With PBEsol (partly with r²SCAN force constants) + T-matrix and Boltzmann transport, we obtain for iridium on a lattice site (Ir_Si) in Si (neutral charge state with 1 unpaired electron) (remark: the same calculation in r2SCAN missed its lab check; leaves out scattering by the defect's spin or reorientation; rough, as its electronic state depends on the k-points) a lattice contribution to the thermal conductivity at room temperature with 1 × 10¹⁷ defects per cm³ of 129 W/mK, a κ_ph (T = 300 K, n_def = 1 × 10¹⁸ cm⁻³) of 117 W/mK, a 300 K lattice thermal conductivity at a defect density of 1E19 cm-3 of 85.9 W/mK and a lattice thermal conductivity κ_L (300 K, 1e20 defects/cm³) of 40.9 W/mK.